Computed values

- a shorted capacitor of polar (Pca21) Hf0.5Zr0.5O2 (001) between Ti-ended TiN(111) electrodes, 10 cation planes thick, ordered alloy, rock-salt TiN strained to fit the film, abrupt single-domain model, polarization counted from cubic fluorite: r2SCAN+rVV10 (remark: the same calculation in HSE06 missed its lab check; the film became distorted at an interface) n-type Schottky barrier with polarisation pointing towards the interface 0.41 eV
- Pt(111)/wz-Al0.67Sc0.33N(0001)/Pt(111) heterostructure under short-circuit conditions, 8 cation planes, ordered alloy with zigzag chains of the minority cation, fcc Pt strained to the film, abrupt single-domain model, first metal plane of the top electrode replaced by W, polarization pointing toward the top interface: RPBE on r2SCAN+rVV10 geometries (remark: the same calculation in HSE06 missed its lab check; an electrode reconstructed) n-type Schottky barrier with polarisation pointing away from the interface 1.60 eV, n-type Schottky barrier with polarisation pointing towards the interface 1.37 eV, p-type SBH (polarization away from the interface) 1.30 eV, p-type SBH (polarization into the interface) 1.54 eV
- short-circuited TiN(111)/Al0.67Sc0.33N(0001)/TiN(111) capacitor with a wurtzite film and Ti-terminated electrodes, 8 cation planes thick, ordered alloy with zigzag chains of the rarer cation, rock-salt TiN strained to fit the film, single domain, with 1/3 O added for each outermost cation at its top interface, polarized away from the top interface: LDA on r2SCAN+rVV10 geometries (remark: the same calculation in HSE06 missed its lab check; the electrode is strained by up to 5.6%; an interface reacted; sensitive to spin; carriers spilled into the film in r2SCAN+rVV10, so barriers and fields reflect a pinned band edge, not the interface) n-type Schottky barrier with polarisation pointing away from the interface -0.33 eV, n-type Schottky barrier with polarisation pointing towards the interface 1.51 eV, p-type SBH (polarization away from the interface) 3.24 eV, p-type SBH (polarization into the interface) 1.40 eV
- metal-ferroelectric-metal stack of (111)-oriented Pca2_1 Hf0.5Zr0.5O2 and Pt(111) electrodes at zero bias, 6 cation planes thick, ordered alloy, fcc Pt strained to fit the film, abrupt single-domain model, polarization counted from cubic fluorite, with 1/2 O removed for each outermost cation at its top interface, polarized away from the top interface: HSE06 band edges on the r2SCAN+rVV10 line-up (remark: this method missed its lab check) n-type Schottky barrier with polarisation pointing away from the interface 2.53 eV, n-type Schottky barrier with polarisation pointing towards the interface 2.75 eV, p-type SBH (polarization away from the interface) 3.23 eV, p-type SBH (polarization into the interface) 3.00 eV